DFT results

Rb₂KBa₂W₂O₈(AsO₄) (P1̄)
functional: DFT-r2SCAN
remark: without LO-TO splitting
highest zone-center phonon: 948 cm⁻¹

Na₄Cu₂TiSnO₈ (P1̄)
functional: r2SCAN+U
remark: without LO-TO splitting
highest zone-center phonon: 612 cm⁻¹